Simulation summary

| formula | space group | system | functional | remark | result |
|---|---|---|---|---|---|
| LiTiF5 | C2/c | S incorporated on the F sublattice, site 4e at 0 0.93 0.25 | DD-RSH-CAM | further charges may be stable | (3+/0) thermodynamic transition level above the valence band edge 6.35 eV; (3+/0) thermodynamic transition level below the conduction band edge 4.45 eV; acceptor ionization energy (0/-) 7.43 eV; (0/-) thermodynamic transition level below the conduction band edge 3.38 eV |
| CdBeSe2 | Pna21 | Se vacancy, site 4a at 0.11 0.15 0.6 | r2SCAN with HSE06 band edges | - | (2+/0) thermodynamic transition level above the valence band edge 1.18 eV; (2+/0) thermodynamic transition level below the conduction band edge 1.64 eV |
| BaPr2Sc2O7 | P42/mnm | Ba vacancy defect | hybrid DFT (HSE06) | further charges may be stable; 4f levels left out | (-/2-) thermodynamic transition level above the valence band edge 0.80 eV; (-/2-) thermodynamic transition level below the conduction band edge 4.37 eV |
| In3GaP4 | P-43m | O incorporated on the P sublattice | hybrid DFT (HSE06) | - | (+/0) thermodynamic transition level above the valence band edge 1.27 eV; donor ionization energy (+/0) 0.30 eV; acceptor ionization energy (0/-) 1.34 eV; (0/-) thermodynamic transition level below the conduction band edge 0.23 eV |
| α-quartz SiO2 | P3221 | Zr on Si's site next to interstitial Cu | DFT (r2SCAN) | - | (2+/+) thermodynamic transition level above the valence band edge 0.65 eV |
| stannite Ag2CdSnS4 | - | Li incorporated on the Cd sublattice | hybrid DFT (HSE06) | - | acceptor ionization energy (0/-) 0.09 eV; (0/-) thermodynamic transition level below the conduction band edge 1.22 eV |
| tungstenite (WS2) | P63/mmc | interstitial Al atom | r2SCAN+rVV10 with HSE06 band edges | further charges may be stable | (3+/2+) thermodynamic transition level above the valence band edge 0.04 eV; (3+/2+) thermodynamic transition level below the conduction band edge 1.54 eV; (2+/+) thermodynamic transition level above the valence band edge 0.40 eV; (2+/+) thermodynamic transition level below the conduction band edge 1.18 eV; (+/0) thermodynamic transition level above the valence band edge 1.50 eV; donor ionization energy (+/0) 0.08 eV |
| Ca6GaN5 | P63/mcm | Ga on the N site, site 6g at 0.7 0 0.25 | r2SCAN with HSE06 band edges | further charges may be stable | (3+/2+) thermodynamic transition level above the valence band edge 0.75 eV; (3+/2+) thermodynamic transition level below the conduction band edge 0.88 eV |